With PBEsol+D3, we obtain for Sb₂S₂Te in R3̄m, rhombohedral (remark: doubtful: it relaxed to a cell whose proportions differ from the given one's by over 8%) a hole effective mass (harmonic mean over directions) of 0.104 m0, an arithmetic mean of the Voigt and Reuss shear moduli of 31.40 GPa, a Hill Young's modulus EH of 78.66 GPa, a second-order elastic constant C11 of 99.48 GPa and a second-order elastic constant C12 of 32.46 GPa.
With HSE12s+SOC, we obtain for the (100) surface of In4AlP2Sb3 in C2 (19.5 Å film) an electron affinity of 3.26 eV.
Calculations on the (100) surface plane of SrNbIr in P4/nmm, tetragonal (11.3 Å film) with DFT-LDA yield a WF of 3.42 eV.
Calculations on the (100) surface plane of Co₃NiCu₃ in I4mm, tetragonal (5.0 Å film) with EAM (force field) yield a surface energy of 1.85 J/m^2.
With r2SCAN meta-GGA, we obtain for substitutional Bi on the Sb site in CsSnSb in P3m1, trigonal (1 in 9) a lattice parameter a of 4.556 Å, a lattice parameter c of 7.035 Å, an average distance from the dopant site to its 3 nearest neighbors of 3.018 Å and a relative variation of the volume per atom of 0.506 %.
Calculations on ordered MgAs₀.₇₅P₁.₂₅ in P1, triclinic with GGA-PBEsol yield a hole effective mass (harmonic mean over directions) of 0.828 m0, an arithmetic mean of the Voigt and Reuss shear moduli of 19.28 GPa, a Hill Young's modulus EH of 51.45 GPa, a maximum zone-centre phonon frequency ω_max of the modelled cell of 457.6 cm^-1, an E_mix (ref. MgP₂ and MgAs₂, both Pna21) of 18.84 meV per atom and a ν_VRH of 0.334.
Calculations on a neutral H interstitial in Zn2PBr in I-42d (32-atom cell, from the pure elements) with r2SCAN+D3(BJ) (remark: doubtful: it includes the strain energy of another functional's geometry) yield an E_f of 1.76 eV.
With GGA-PBEsol, we obtain for Mg2Zn3Se2Te3 in R3m a mean atomic volume of 27.3 Å^3/atom.
Calculations on substitutional Cu on the Rh site in Rh₂Pd₁₃ in P1̄, triclinic (1 in 4) with r2SCAN meta-GGA (remark: doubtful: a missing or small moment may come from starting with too little spin, or none) yield a total magnetic moment per cell of 0.035 Bohr magnetons and a largest local magnetic moment (spin contribution) of 0.022 Bohr magnetons.
With HSEsol+SOC, we obtain for YSc₂GaO in Cmcm, orthorhombic a computed band gap Eg of 0.00 eV.
Calculations on the (100) surface plane of Sc₂SbS in Pnma, orthorhombic (9.9 Å film) with GGA-PBEsol yield a surface energy of 1.39 J/m^2.
With DFT-LDA, we obtain for Zn₂TiSnO₆ in R3, rhombohedral a mean atomic volume of 10.5 Å^3/atom.
With GGA-PBEsol, we obtain for LiNaPb₂Cl₆ in R3, rhombohedral a mean atomic volume of 26.2 Å^3/atom.
With HSE06+D3(BJ), we obtain for a sheet of AgP2F12 in P-1 (2 layers) a computed band gap Eg of 0.00 eV.
Calculations on substitutional O on the B site in FeNiB in Pnma, orthorhombic (1 in 8) with GGA-PBEsol yield an energy of substitution of 0.84 eV.
With r2SCAN meta-GGA, we obtain for neutral interstitial Li in Cs₂SrMnBr₆ in P3̄m1, trigonal (30-atom cell) a total magnetic moment per cell of 14 Bohr magnetons and a largest local magnetic moment (spin contribution) of 4.609 Bohr magnetons.
Calculations on substitutional Ga on the Zn site (site 2 of 3) in Mg₃Cd₂Zn₃Se₈ in Pm, monoclinic (1 in 6) with HSE06 hybrid DFT (remark: doubtful: it includes the strain energy of another functional's geometry) yield an energy of substitution of 1.39 eV.
Calculations on the (112̄0) surface plane of Co₂PtTe₆ in P3̄1m, trigonal (13.4 Å film) with HSE06 hybrid DFT yield a WF of 5.36 eV.
Calculations on the (101) surface plane of Hf₅Ru₄Co in P4/mmm, tetragonal (9.4 Å film) with r2SCAN+rVV10 yield a DOS within ~0.2 eV of EF of 0.404 states/eV per atom.
With HSEsol, we obtain for the (010) surface plane of IrSiTe in P2₁/c, monoclinic (6.3 Å film) (remark: doubtful: it includes the strain energy of another functional's geometry) a surface energy of 1.61 J/m^2.
With HISS, we obtain for the (110) surface of SrV3O8 in C2/m (9.3 Å film) an electron affinity of 3.79 eV.
Calculations on Ti₂SiWC₄ in Cm, monoclinic with r2SCAN meta-GGA yield a mean atomic volume of 12.3 Å^3/atom.
Calculations on Ga₃B₅In₄P₈As₄ in C2, monoclinic with PET-OMat-S (machine-learned potential) yield an arithmetic mean of the Voigt and Reuss shear moduli of 48.67 GPa, a Hill Young's modulus EH of 122.8 GPa, a maximum zone-centre phonon frequency ω_max of the modelled cell of 626.4 cm^-1, an E_mix (ref. Ga₂InP₂As and B₂InP₂As, both Pmm2) of 45.12 meV per atom, a ν_VRH of 0.261 and an estimated Vickers hardness (empirical correlation) of 7.350 GPa.
Calculations on the (112̄0) surface plane of PtCu₂Al₂ in P3m1, trigonal (6.1 Å film) with r2SCAN meta-GGA yield a DOS within ~0.2 eV of EF of 0.387 states/eV per atom.